gaseous WCl5(NHtBu), name: (tert-butylamido)pentachlorotungsten
functional: ωB97M-V without VV10//ωB97X-D3(BJ)
remark: not checked against measurements
mean static electronic polarizability ⟨α⟩: 27.9 Å3

gaseous GeMe3(dmp), name: (3-dimethylaminopropyl)trimethylgermane
functional: ωB97M-V without VV10//ωB97X-D3(BJ)
remark: not checked against measurements
mean static electronic polarizability ⟨α⟩: 20.9 Å3

gaseous MoCl4(thf)2, name: tetrachlorobis(tetrahydrofuran)molybdenum
functional: ωB97M-V without VV10//ωB97X-D3(BJ)
remark: not checked against measurements
mean static electronic polarizability ⟨α⟩: 30.7 Å3

gaseous La(NCO)3, name: tris(isocyanato)lanthanum
functional: ωB97M-V without VV10//ωB97X-D3(BJ)
remark: not checked against measurements
mean static electronic polarizability ⟨α⟩: 16.5 Å3

gaseous As(NH2)(NHtBu)2, name: aminobis(tert-butylamino)arsine
functional: ωB97M-V without VV10//ωB97X-D3(BJ)
remark: not checked against measurements
mean static electronic polarizability ⟨α⟩: 23.7 Å3